Simulation summary

wurtzite AlN [P63mc], C on N's site, net spin 0 μB at charge +3 and 1 μB at charge +2 / HSE06 (remark: one charge is never the lowest (negative U); the spin is unsure; such barriers missed their lab check, and real ones can be far lower) / height of the crossing point above the initial-state minimum in the configuration coordinate diagram, hole capture at q = +2: 0.15 eV / Marcus barrier for hole capture in charge state +2: 0.14 eV
non-crystalline In-Ga oxide of metal composition In:Ga = 1:2, O atom (bonded to 1 In and 2 Ga at 1.89 to 2.25 Å), defect-free quenched configuration #2 / LAK on r2SCAN geometries (remark: such values missed their lab check; a learned potential made the glass) / ¹⁷O C_Q: -3.05 MHz
gaseous SbBr, name: antimony monobromide / ωB97M-V without VV10//ωB97X-D3(BJ) / molecular dipole moment: 1.86 D
a free-standing (110) film of 6 cation layers cut from tetragonal (P42/nmc) ZrO2, indexed on a 3.6 × 3.6 × 5.2 Å cell, with 4 H2O taken up on each face per 26 Å² cell / one-shot HSE06 on r2SCAN+rVV10 orbitals and geometries (remark: not checked against measurements) / energy above the monoclinic bulk (space group P21/c), with H2O referenced to the free molecule at 0 K: -111.2 meV per cation / energy of the parent bulk crystal relative to the bulk monoclinic (P21/c) phase: 96.6 meV per cation
diamond cubic Si [Fd-3m], C on Si's site next to Pt on Si's site, charge -1, Cs but nearly C3v symmetry / PBEsol at r2SCAN's lattice / C–Si separation averaged over 3 neighbours of the defect's carbon atom (64-site supercell, single-k-point sampling): 1.936 Å
gas-phase dissociative ionization e⁻ + Mo(O)EtCl → Mo(O)Et + Cl⁺ + 2 e⁻ / CCSD(T)//ωB97X-D3(BJ) (remark: not checked against measurements; some of this molecule's thresholds have a large triples correction; a ground state's spin is unsure) / reaction threshold energy from thermochemistry at 0 K: 17.61 eV
bare (0001) face of ruthenium, reaction [C3H7O]* + Ru(EtCp)2 → EtCp* + [C3H7O]Ru(EtCp) (Ru(EtCp)2 = bis(ethylcyclopentadienyl)ruthenium) at a full inhibitor layer of isopropanol (bound by iPrOH → C3H7O* + ½ H2; 3.8 per nm²), 1.57 nm² surface unit cell, gas-phase pressure of 10 Pa / transition-state theory on rev-vdW-DF2//r2SCAN+rVV10 (remark: not checked against measurements; from a constrained structure, not a true saddle; the products lie above the transition state; the top may be a constrained point on the way into the layer; with estimated vibrations) / lg(k/s⁻¹) for the reaction starting from the adsorbed state, 250 °C: -6.9
reaction Rh(acac)* + O* → Rh* + CH3C(O)2CHC(CH3)O* on Rh(211), acac: acetylacetonate / RPBE//rev-vdW-DF2 / activation energy relative to the separately adsorbed reactants: 2.00 eV
N-for-O substitution in amorphous Ga-Zn oxide with 1 Ga to every 1 Zn, O site originally coordinated by Ga (1.79 Å) and two Zn (1.90, 1.95 Å), E_F at the CBM, referenced to ½N2 and ½O2 / DD-PBE0 (remark: a learned potential made the glass; not checked against measurements, and a related check on crystals missed; one site in one model; includes a lasting rearrangement of the glass) / ΔE_f (charge +1): 6.52 eV
interstitial O in a stack of monoclinic HfO2(010) sandwiched between Mo(110) electrodes, monoclinic HfO2 side of interface 1, 9.8 Å from the outer electrode plane, sheet density 9.4×10¹³ cm⁻² / r²SCAN (remark: one site in one model; the defect moves or rebonds away from this site; a lone defect's would differ; only one void was searched; not checked against measurements) / E_f at the electrode's E_F (O2 molecule reference): -2.19 eV
gas-phase fragmentation of the LuBr3⁻ anion to Br⁻ and neutral LuBr2 / ωB97M-V//ωB97X-D3(BJ) (remark: not checked against measurements) / energy of dissociation at 0 K: 2.83 eV
hexagonal La2O3 [P-3m1], C on La's site, charge +1, on the O site with 4 La at 2.37 to 2.45 Å, atom: O with 1 C at 1.31 Å and 3 La at 2.68 to 2.98 Å, 1.3 Å from the defect / r²SCAN / ground-state Bader charge of O: -1.31 e / shift in the QTAIM atomic charge of O from its value in the defect-free crystal: 0.05 e
HfCp(NMe2)3 adsorbed on bare Ta(110), intact molecule, surface coverage 0.81 nm^-2 / rev-vdW-DF2 / shortest bond from adsorbate N to surface Ta: 2.25 Å
B2 nickel monoaluminide [Pm-3m, #221], substitutional gallium impurity at the nickel site / PBEsol (remark: not checked against measurements) / one third of the trace of the isotropic elastic dipole tensor, Tr(P)/3 (positive if the defect expands the lattice): 7.1 eV
the gas-phase reaction Al(CH3CH(CH2)CH3)2(CH3) → Al(CH3CH(CH2)CH3)(CH3CHCH2)(CH3) + CH3 / ωB97M-V//PBE0-D3(BJ) (remark: not checked against measurements) / heat of reaction, ΔH, at 298 K: 320.3 kJ mol⁻¹
Ge (Fd-3m) with Sb on 3.12% of the Ge sites (1.4×10²¹ cm⁻³), periodic array of neutral dopants, at the undoped r2SCAN lattice, no spin-orbit coupling, conduction band edge taken at L / r²SCAN (remark: the same calculation in HSE06 missed its lab check) / ΔE_BM (pristine host, rigid-band model, equal electron density): 0.639 eV / optical effective mass m*_opt from rigidly filling the undoped host's conduction band with as many electrons: 0.202 m0 / rigid-band unscreened plasma energy of the pristine host at equal electron density: 3.05 eV